DFT results

* Al₂ZnCu₄Zr (R3̄m, No. 166): r²SCAN zz component of the Zr electric-field-gradient tensor in its principal axis system -4.69 ×10²¹ V/m², EFG asymmetry (Zr) 0.00, unsigned quadrupole coupling constant (QCC) of Zr 20.0 MHz, max. NQR freq. (Zr) 5.99 MHz, zz component of the Zn electric-field-gradient tensor in its principal axis system 0.80 ×10²¹ V/m², EFG asymmetry (Zn) 0.00
* Cr₃MoB₄ (Imm2, No. 44): r²SCAN zz component of the Mo electric-field-gradient tensor in its principal axis system -1.55 ×10²¹ V/m², EFG asymmetry (Mo) 0.03, unsigned quadrupole coupling constant (QCC) of Mo 0.822 MHz, max. NQR freq. (Mo) 0.247 MHz
* AlNi₂Zr₂Sb (I4̄2d, No. 122): r²SCAN zz component of the Zr electric-field-gradient tensor in its principal axis system -3.12 ×10²¹ V/m², EFG asymmetry (Zr) 0.90, unsigned quadrupole coupling constant (QCC) of Zr 13.3 MHz, max. NQR freq. (Zr) 3.57 MHz, zz component of the Ni electric-field-gradient tensor in its principal axis system -3.71 ×10²¹ V/m², EFG asymmetry (Ni) 0.94
* C₁₆H₁₀O₂S (P1̄, No. 2): r2SCAN+rVV10 zz component of the S electric-field-gradient tensor in its principal axis system 18.6 ×10²¹ V/m², EFG asymmetry (S) 0.97, unsigned quadrupole coupling constant (QCC) of S 31.3 MHz, max. NQR freq. (S) 18.0 MHz
* Zn₃Pd₂Hf₃ (P6̄2m, No. 189): r²SCAN zz component of the Hf electric-field-gradient tensor in its principal axis system 20.3 ×10²¹ V/m², EFG asymmetry (Hf) 0.40, unsigned quadrupole coupling constant (QCC) of Hf 1658 MHz, max. NQR freq. (Hf) 350 MHz, zz component of the Pd electric-field-gradient tensor in its principal axis system 7.85 ×10²¹ V/m², EFG asymmetry (Pd) 0.00
* VHfN (P4/nmm, No. 129): r²SCAN zz component of the Hf electric-field-gradient tensor in its principal axis system -6.50 ×10²¹ V/m², EFG asymmetry (Hf) 0.00, unsigned quadrupole coupling constant (QCC) of Hf 530 MHz, max. NQR freq. (Hf) 114 MHz, zz component of the V electric-field-gradient tensor in its principal axis system 0.36 ×10²¹ V/m², EFG asymmetry (V) 0.00
* AlAgO₂ (R3m, No. 160): r²SCAN zz component of the Ag electric-field-gradient tensor in its principal axis system -11.0 ×10²¹ V/m², EFG asymmetry (Ag) 0.00, zz component of the Al electric-field-gradient tensor in its principal axis system 0.99 ×10²¹ V/m², EFG asymmetry (Al) 0.00, unsigned quadrupole coupling constant (QCC) of Al 3.52 MHz, max. NQR freq. (Al) 1.06 MHz
* BeK₄As₂ (R3̄m, No. 166): r2SCAN+rVV10 zz component of the Be electric-field-gradient tensor in its principal axis system -1.15 ×10²¹ V/m², EFG asymmetry (Be) 0.00, unsigned quadrupole coupling constant (QCC) of Be 1.47 MHz, max. NQR freq. (Be) 0.737 MHz, zz component of the As electric-field-gradient tensor in its principal axis system -3.51 ×10²¹ V/m², EFG asymmetry (As) 0.00
* Ru₂Ca₂CAs₂ (C2/m, No. 12): r²SCAN zz component of the Ca electric-field-gradient tensor in its principal axis system 1.12 ×10²¹ V/m², EFG asymmetry (Ca) 0.95, unsigned quadrupole coupling constant (QCC) of Ca 1.11 MHz, max. NQR freq. (Ca) 0.214 MHz, zz component of the Ru electric-field-gradient tensor in its principal axis system 3.05 ×10²¹ V/m², EFG asymmetry (Ru) 0.78
* Sn₃Au₃Ca (P2₁/m, No. 11): r²SCAN zz component of the Ca electric-field-gradient tensor in its principal axis system -1.71 ×10²¹ V/m², EFG asymmetry (Ca) 0.46, unsigned quadrupole coupling constant (QCC) of Ca 1.69 MHz, max. NQR freq. (Ca) 0.353 MHz
* VK₂Br₄Cl₂ (C2/m, No. 12): r2SCAN+U+rVV10 zz component of the K electric-field-gradient tensor in its principal axis system 0.36 ×10²¹ V/m², EFG asymmetry (K) 0.81, unsigned quadrupole coupling constant (QCC) of K 0.531 MHz, max. NQR freq. (K) 0.293 MHz, zz component of the V electric-field-gradient tensor in its principal axis system 5.23 ×10²¹ V/m², EFG asymmetry (V) 0.00
* Pt₃Rh₂Ni₃ (Immm, No. 71): r²SCAN zz component of the Rh electric-field-gradient tensor in its principal axis system -1.56 ×10²¹ V/m², EFG asymmetry (Rh) 0.78
* Ga₃Zn₉W₂ (P3̄m1, No. 164): r²SCAN zz component of the W electric-field-gradient tensor in its principal axis system -0.33 ×10²¹ V/m², EFG asymmetry (W) 0.00, zz component of the Ga electric-field-gradient tensor in its principal axis system -16.5 ×10²¹ V/m², EFG asymmetry (Ga) 0.23, unsigned quadrupole coupling constant (QCC) of Ga 68.3 MHz, max. NQR freq. (Ga) 34.4 MHz
* ZnCu₂GeSe₂S₂ (Pmn2₁, No. 31): r²SCAN zz component of the Se electric-field-gradient tensor in its principal axis system 27.6 ×10²¹ V/m², EFG asymmetry (Se) 0.31
* Ga₂Ta₅Ge (I4/mcm, No. 140): r²SCAN zz component of the Ga electric-field-gradient tensor in its principal axis system 4.39 ×10²¹ V/m², EFG asymmetry (Ga) 0.97, unsigned quadrupole coupling constant (QCC) of Ga 18.1 MHz, max. NQR freq. (Ga) 10.4 MHz, zz component of the Ge electric-field-gradient tensor in its principal axis system 3.93 ×10²¹ V/m², EFG asymmetry (Ge) 0.00
* VTi₂O₅ (C2/c, No. 15): r2SCAN+U zz component of the Ti electric-field-gradient tensor in its principal axis system 1.35 ×10²¹ V/m², EFG asymmetry (Ti) 0.70, unsigned quadrupole coupling constant (QCC) of Ti 8.09 MHz, max. NQR freq. (Ti) 1.64 MHz, zz component of the V electric-field-gradient tensor in its principal axis system -1.74 ×10²¹ V/m², EFG asymmetry (V) 0.81